## 4-cation-layer rutile (P42/mnm) SnO₂(110) slab in vacuum, 2×1 slab, coverage of 1 NH₃ per 43 Å² on each face
r2SCAN+rVV10 results
remark: not checked against measurements
deviation of the cation interplanar spacing d_1,2 from its bulk value (planes indexed from the surface, averaged over the two film surfaces): 0.9 %
deviation of the cation interplanar spacing d_2,3 from its bulk value (planes indexed from the surface, averaged over the two film surfaces): 0.0 %

## Si(111), with one H on each top Si atom, etch step (*Si)GeH2F → *SiH + GeHF(g) (GeHF leaving), 1.15 nm² cell
r2SCAN+rVV10 results
remark: this method missed its lab check on barriers; a higher saddle may lie on the way; other bonds change too; the products lie above the transition state; the saddle covers only a later part of the step
reaction barrier: 1.15 eV
overall activation barrier including product desorption (maximum energy increase from any state to a subsequent one): 1.65 eV